Calculated properties

SevenNet-l3i5 (machine-learned potential) predicts that ZnSnO3 (space group Pnma) has an energy relative to the C2/m phase of 24.84 meV atom⁻¹. optB88-vdW predicts that MgGeO3 ilmenite has an energy relative to the C2/m phase of -106.8 meV atom⁻¹. PET-OMat-S (machine-learned potential) gives BiS2 (space group P63/mmc) (remark: doubtful: it includes the strain energy of another functional's geometry) an energy relative to the C2/m phase of 367.5 meV atom⁻¹. MACE-MPA-0 (machine-learned potential) predicts that TiO (space group P-62m) has an energy relative to the C2/m phase of 60.33 meV atom⁻¹. LAK gives rhombohedral CdSnO3 (remark: doubtful: it includes the strain energy of another functional's geometry) an energy relative to the C2/m phase of -106.6 meV atom⁻¹. DFT (r2SCAN) gives AlTaO4 (space group Cmmm) (remark: doubtful: it includes the strain energy of another functional's geometry) an energy relative to the C2/m phase of 48.82 meV atom⁻¹. PET-OMAD-S (machine-learned potential) predicts that Ge2Si (space group I4/mmm) has an energy relative to the C2/m phase of 328.2 meV atom⁻¹. DFT-PBE gives TiAl3 (space group Pmm2) (remark: doubtful: it includes the strain energy of another functional's geometry) an energy relative to the C2/m phase of -88.50 meV atom⁻¹. SCAN predicts that CuAu-ordered GaAlN2 (space group P-4m2) (remark: doubtful: it includes the strain energy of another functional's geometry) has an energy relative to the C2/m phase of -186.6 meV atom⁻¹. DFT-PBEsol predicts that MnFe3 (space group P-6m2) (remark: doubtful: it includes the strain energy of another functional's geometry) has an energy relative to the C2/m phase of -81.72 meV atom⁻¹. MACE-MPA-0 (machine-learned potential) gives NaIn (space group R-3m) an energy relative to the C2/m phase of 28.41 meV atom⁻¹. MACE-MPA-0 (machine-learned potential) gives alpha-Ga2O3 (space group R-3c) an energy relative to the C2/m phase of 28.20 meV atom⁻¹.